Computed values

Task: estimate the transition-state theory on HSE06-D3(BJ)//r2SCAN+rVV10 result for the reaction Si3H8(g) → Si3H7* + H* (dissociative adsorption) at two bonded surface atoms (bare Si and bare Si) on otherwise hydrogen-terminated Si(110) surface (slab area 1.25 nm² per cell) (remark: r2SCAN+rVV10 missed its lab check on barriers).
Answer: log10 of the rate of crossing the barrier in s⁻¹ (from the gas at 1 Torr, per free site, 400 °C) 2.6, log10 of the rate of crossing the barrier in s⁻¹ (from the gas at 1 Torr, per free site, 600 °C) 2.1, log10 of the rate of crossing the barrier in s⁻¹ (from the gas at 1 Torr, per free site, 800 °C) 1.8, log10 of the rate of crossing the barrier in s⁻¹ (from the gas at 1 Torr, per free site, 1000 °C) 1.6, log10 of the rate constant of crossing the barrier in s⁻¹ (from the adsorbed state, 400 °C) 9.0 and log10 of the rate constant of crossing the barrier in s⁻¹ (from the adsorbed state, 600 °C) 9.7